| Crystal | Symmetry | System | Theory | Result |
|---|---|---|---|---|
| Al2ScInN4 | P3m1 | - | revPBE | harmonic mean of the directional hole effective masses 0.741 m₀ |
| AgRbO | I4/mmm | -0.5% (100) biaxial strain | WC | harmonic mean of the directional hole effective masses 3.590 m₀; strain-induced change in total energy 0.203 meV/atom; average in-plane stress (tensile positive) -0.272 GPa |